DFT results

With transition-state theory on HSE06-D3(BJ)//r²SCAN+rVV10, we obtain for the reaction O-SiMe2(NMe2)* + N2O → O-SiMe(NMe2)(OMe)* + N2 (oxidant's insertion; following O-H* + SiMe2(NMe2)2 → O-SiMe2(NMe2)* + HNMe2; the grafted Si is bonded to one O of the surface) on α-cristobalite SiO2(101) with single silanols (one OH per surface Si) at 4.9 per nm² (1.63 nm² cell) (remark: not checked against measurements) a common logarithm of the barrier-crossing frequency per free site, in s⁻¹, from the gas at 1 Torr and 100 °C of -33.1, a common logarithm of the barrier-crossing frequency per free site, in s⁻¹, from the gas at 1 Torr and 200 °C of -25.5, a common logarithm of the barrier-crossing frequency per free site, in s⁻¹, from the gas at 1 Torr and 300 °C of -20.6, a common logarithm of the barrier-crossing frequency per free site, in s⁻¹, from the gas at 1 Torr and 400 °C of -17.0, a log10 of the rate constant in s⁻¹ from the adsorbed state at 100 °C of -26.8 and a log10 of the rate constant in s⁻¹ from the adsorbed state at 200 °C of -18.6.
Calculations on the etch step *AlF3 + HF(g) → *AlF3-F + H (on 1 O) (HF splitting its H-F bond) on fluorinated α-Al2O3(0001), with 15.3 bridging F per nm² (1.37 nm² cell) with transition-state theory on HSE06-D3(BJ)//r²SCAN+rVV10 (remark: not checked against measurements; a lower path may exist; a surface atom is also pulled from its site) yield a log10 of the elementary-step rate per free surface site in s⁻¹ from the gas at p = 1 Torr and T = 25 °C of -62.5, a log10 of the elementary-step rate per free surface site in s⁻¹ from the gas at p = 1 Torr and T = 250 °C of -34.5, a log10 of the elementary-step rate per free surface site in s⁻¹ from the gas at p = 1 Torr and T = 600 °C of -19.6 and a log10 of the rate constant in s⁻¹ for reaction from the adsorbed state at 25 °C of -55.8.
With transition-state theory on rev-vdW-DF2//r²SCAN+rVV10, we obtain for the reaction Si3H8(g) + H* → SiH3* + Si2H6(g) (exchange with a surface group; the molecule's Si atom gives one of its own H atoms to the leaving group, and takes the surface's) at a surface Si atom on H-covered Si(001)-2×1, strained by +3.0% in its plane (2.51 nm² cell) (remark: not checked against measurements) a common logarithm of the barrier-crossing frequency per free site, in s⁻¹, from the gas at 1 Torr and 400 °C of -9.0, a common logarithm of the barrier-crossing frequency per free site, in s⁻¹, from the gas at 1 Torr and 600 °C of -6.7, a common logarithm of the barrier-crossing frequency per free site, in s⁻¹, from the gas at 1 Torr and 800 °C of -5.1, a common logarithm of the barrier-crossing frequency per free site, in s⁻¹, from the gas at 1 Torr and 1000 °C of -4.1, a log10 of the rate constant in s⁻¹ from the adsorbed state at 400 °C of -0.4 and a log10 of the rate constant in s⁻¹ from the adsorbed state at 600 °C of 2.6.
Calculations on the reaction Si2H6(g) → Si2H5* + H* (dissociative adsorption; Si2H5 goes to the Si atom and H to the As atom) at the two atoms of one dimer (bare Si and bare As) on clean Si(001)-(2×1) surface (2.36 nm² cell) with transition-state theory on RPBE//r²SCAN+rVV10 (remark: r2SCAN+rVV10 missed its lab check on barriers; a lower path may exist) yield a common logarithm of the barrier-crossing frequency per free site, in s⁻¹, from the gas at 1 Torr and 400 °C of -6.4, a common logarithm of the barrier-crossing frequency per free site, in s⁻¹, from the gas at 1 Torr and 600 °C of -4.4, a common logarithm of the barrier-crossing frequency per free site, in s⁻¹, from the gas at 1 Torr and 800 °C of -3.1 and a common logarithm of the barrier-crossing frequency per free site, in s⁻¹, from the gas at 1 Torr and 1000 °C of -2.2.
Calculations on the ligand transfer F* + CCl4 → Cl* + CFCl3, which hands Cl to a top Al atom (originally bonded to 6 F) on α-AlF3(01-12) at its sixfold site (1.92 nm² cell) with transition-state theory on r²SCAN+rVV10 (remark: this method missed its lab check on barriers; a higher saddle may lie on the way; the barrier may be largely the molecule's release from another site; the saddle may be that of another motion) yield a log10 of the gas-surface reaction rate per open site in s⁻¹ at 1 Torr and 150 °C, gas phase as the initial state of -1.1, a log10 of the gas-surface reaction rate per open site in s⁻¹ at 1 Torr and 250 °C, gas phase as the initial state of -0.6, a log10 of the gas-surface reaction rate per open site in s⁻¹ at 1 Torr and 350 °C, gas phase as the initial state of -0.2, a log10 of the rate constant (s⁻¹) from the adsorbed state at 150 °C of 2.8, a log10 of the rate constant (s⁻¹) from the adsorbed state at 250 °C of 4.7 and a log10 of the rate constant (s⁻¹) from the adsorbed state at 350 °C of 6.0.
With transition-state theory on rev-vdW-DF2//r²SCAN+rVV10, we obtain for the reaction H2(g) + CH3* → H* + CH4(g) (exchange with a surface group; the molecule's H atom bonds to the surface group's C atom, and the rest of the molecule stays on the surface) at a surface Ga atom on otherwise clean GaAs(001)-c(4×4)α (a neighbouring As bears H, the dimer is the middle one of its block, 1.28 nm² cell) (remark: not checked against measurements) a common logarithm of the barrier-crossing frequency per free site, in s⁻¹, from the gas at 1 Torr and 400 °C of -9.1, a common logarithm of the barrier-crossing frequency per free site, in s⁻¹, from the gas at 1 Torr and 550 °C of -6.6 and a common logarithm of the barrier-crossing frequency per free site, in s⁻¹, from the gas at 1 Torr and 700 °C of -4.9.
Calculations on the ligand transfer F* + CCl4 → Cl* + CFCl3, which hands Cl to a top Zn atom (originally bonded to 4 F and 1 O) on fluorinated wurtzite ZnO(10-10), with 11.9 F per nm² (1.34 nm² cell) with transition-state theory on HSE06-D3(BJ)//r²SCAN+rVV10 (remark: r2SCAN+rVV10 missed its lab check on barriers; a higher saddle may lie on the way; the surface is metastable, as it has a lower form) yield a log10 of the gas-surface reaction rate per open site in s⁻¹ at 1 Torr and 150 °C, gas phase as the initial state of -2.9, a log10 of the gas-surface reaction rate per open site in s⁻¹ at 1 Torr and 250 °C, gas phase as the initial state of -1.9, a log10 of the gas-surface reaction rate per open site in s⁻¹ at 1 Torr and 350 °C, gas phase as the initial state of -1.3, a log10 of the rate constant (s⁻¹) from the adsorbed state at 150 °C of 3.0, a log10 of the rate constant (s⁻¹) from the adsorbed state at 250 °C of 4.8 and a log10 of the rate constant (s⁻¹) from the adsorbed state at 350 °C of 6.0.
With transition-state theory on RPBE//r²SCAN+rVV10, we obtain for the reaction Ge2H6(g) → GeH3* + GeH3* (dissociative adsorption) at the two atoms of one dimer (bare Si and bare Si) on Si(001)-2×1 with H background coverage around the reaction site and one C atom just beneath that site (2.36 nm² cell) (remark: r2SCAN+rVV10 missed its lab check on barriers; a lower path may exist) a common logarithm of the barrier-crossing frequency per free site, in s⁻¹, from the gas at 1 Torr and 400 °C of -8.9, a common logarithm of the barrier-crossing frequency per free site, in s⁻¹, from the gas at 1 Torr and 600 °C of -6.5, a common logarithm of the barrier-crossing frequency per free site, in s⁻¹, from the gas at 1 Torr and 800 °C of -5.0 and a common logarithm of the barrier-crossing frequency per free site, in s⁻¹, from the gas at 1 Torr and 1000 °C of -3.9.